Q: What does r2SCAN+rVV10 give for a shorted capacitor of tetragonal (P4mm) PbTiO3 (001) between VN(001) electrodes (17 cation planes thick, ending in PbO, rock-salt VN strained to fit the film, abrupt single-domain model) (remark: not checked against measurements; the electrode is strained by up to 5.3%)?
A: The out-of-plane strain at the film center relative to bulk with the same in-plane lattice parameters is 0.3 %.

Task: estimate the PBEsol (partly with r2SCAN force constants) + T-matrix and Boltzmann transport result for a vacant O lattice site in tetragonal rutile SnO2 (neutral, 1e20 defects/cm³) (remark: the same calculation in r2SCAN missed its lab check; a lower structure may have been missed; this charge state may not be the stable one).
Answer: avg. phonon-defect relaxation rate 1/τ_def (f = 1.5 THz) 54 ns⁻¹, avg. phonon-defect relaxation rate 1/τ_def (f = 2 THz) 200 ns⁻¹, avg. phonon-defect relaxation rate 1/τ_def (f = 3 THz) 72 ns⁻¹, avg. phonon-defect relaxation rate 1/τ_def (f = 4 THz) 61 ns⁻¹, avg. phonon-defect relaxation rate 1/τ_def (f = 6 THz) 66 ns⁻¹ and avg. phonon-defect relaxation rate 1/τ_def (f = 8 THz) 69 ns⁻¹

Task: estimate the RPBE//rev-vdW-DF2 result for the surface reaction CHCH2CCCH_ads → CH2CCCH_ads + CH_ads over Rh(211).
Answer: forward activation barrier from the adsorbed reactant 0.76 eV

Q: What does HISS give for N on O's site in amorphous InGaZnO4 of low density (5.53 g/cm³) (at an O site originally bonded to Ga at 1.88 Å, Zn at 1.99 Å, Ga at 2.02 Å, In at 2.31 Å) (remark: a learned potential made the glass; not checked against measurements, and a related check on crystals missed; one site in one model)?
A: The trap depth Ec − Et (-/+) is 1.06 eV and the trap level Et − Ev (-/+) is 2.34 eV.

Q: What does r2SCAN+rVV10 give for tetragonal (P42/nmc) ZrO2 with Ge on 6.25% of the cation sites (clamped to the polar phase's (111) plane at -1% biaxial strain, in its own lowest orientation, one quasi-random Zr30Ge2O64 cell) (remark: this method missed its lab check; functionals disagree widely)?
A: The direction-averaged clamped-strain static permittivity is 46.5, the clamped out-of-plane static dielectric constant, with the fourfold axis tilted about 55° from the normal is 58.4, the smallest principal component of the clamped static dielectric tensor is 18.8, the intermediate principal static dielectric constant at constant strain is 42.1 and the highest principal static relative permittivity at constant strain is 78.8.

Q: What does r2SCAN meta-GGA give for an extra Mg atom in organosilicate glass (SiCOH) with two methyl groups to three Si (charge +2, mean over cells) (remark: not checked against measurements; the glass is a bond-switching model; a saddle is unconfirmed)?
A: The diffusion barrier for 10 Å of travel starting at the global-minimum site is 2.02 eV.

Q: What does optB88-vdW//r2SCAN+rVV10 give for the reaction OH* + OctSH → C8H17S* + H2O (OctSH = 1-octanethiol) on amorphous SiO2 with 4.1 OH per nm² (2.90 nm² cell) (remark: not checked against measurements; one patch of a glass that a learned potential made; the slab has a lower form)?
A: The energy of the adsorbed products relative to the separated reactants is -0.93 eV, the reaction energy from the separated reactants to the separated products is -0.36 eV and the energy required to desorb the gaseous product is 0.57 eV.

Q: What does DD-RSH-CAM give for a substitutional S impurity in trigonal Te?
A: The nearest-neighbour distance dNN of S (neighbour: Te), charge 0 is 2.45 Å and the off-center distance of the S dopant, charge state 0 is 0.42 Å.

Task: estimate the LAK result for hexagonal LiCo6Ge6 (P6/mmm, hexagonal) (r2SCAN structure).
Answer: ballistic-limit conductance per cross-sectional area, current crossing the (0001) plane 0.836 ×10¹⁵ S/m², ballistic-limit conductance per cross-sectional area, current crossing the (10-10) plane 0.225 ×10¹⁵ S/m², ballistic-limit conductance per cross-sectional area, current crossing the (11-20) plane 0.227 ×10¹⁵ S/m² and ballistic-limit conductance per cross-sectional area, current crossing the (10-11) plane 0.474 ×10¹⁵ S/m²

Task: estimate the LAK on r2SCAN geometries result for an O atom (bonded to 2 In and 2 Zn; 3.03 Å from the defect) at an O vacancy holding one H (charge +1; as H on metal; the missing O was bonded to 3 In; nearest metals In at 2.1 Å, In at 2.2 Å, In at 2.9 Å, In at 3.5 Å and Zn at 3.6 Å) in amorphous In-Zn oxide (In:Zn = 1:5) (remark: such values missed their lab check; a learned potential made the glass).
Answer: nuclear quadrupole coupling constant C_Q of ¹⁷O 0.70 MHz

Task: estimate the r2SCAN meta-GGA result for an O atom (bonded to 1 In, 1 Ga and 1 Zn at 1.87 to 2.02 Å) in amorphous In-Ga-Zn oxide (In:Ga:Zn = 2:2:1) (defect-free, quenched sample 4) (remark: such values missed their lab check; a learned potential made the glass).
Answer: nuclear quadrupole coupling constant C_Q of ¹⁷O 5.43 MHz and quadrupolar asymmetry parameter ηQ 0.37

Q: What does r2SCAN + a wind-force scattering model give for the jump of one solute Ga atom into a neighboring Ir vacancy in Ir (Fm-3m) (2.72 Å jump with fractional vector 0, 0.5, 0.5) (remark: this method missed its lab check; its sign is often wrong in transition metals)?
A: The K (= Z*w·ρ, j ∥ jump direction, negative along the electron flow) is 42 uOhm cm.

Q: What does r2SCAN meta-GGA give for a native Ru interstitial in cubic RuAl (Pm-3m, cubic) (remark: a host atom left its site as it relaxed)?
A: The defect relaxation volume (216-site supercell) is 27.2 Å³, the shortest defect–Ru distance is 2.26 Å and the net atomic charge of the Ru defect atom from Bader analysis is -1.36 e.

Task: estimate the r2SCAN meta-GGA result for the 180° domain wall on (11-20) in R3c LiTaO3 (the Y wall, at +2% biaxial strain across the polar axis) (remark: not checked against measurements).
Answer: DW energy 73.2 mJ/m², Ea for one-step motion of the whole domain wall, per unit area 17.5 mJ/m² and polarization difference across the domain wall 114.5 μC/cm²

Q: What does r2SCAN meta-GGA give for B_i migration in tetragonal TiAl3 (I4/mmm, tetragonal) (at the highest saddle for diffusion within the (001) plane, B next to 4 Al and 2 Ti) (remark: rough, from a coarse k-mesh)?
A: The Ω_rel is 9.7 Å³.

Task: estimate the rev-vdW-DF2 result for the reaction of adsorbed Ti(NH2)I3 to give adsorbed Ti(HI)(NH)I2 on a slab of TiN(100) terminated by N/Ti (remark: this method puts whole depositions too far uphill).
Answer: energy change of the surface reaction, each species adsorbed on its own 2.25 eV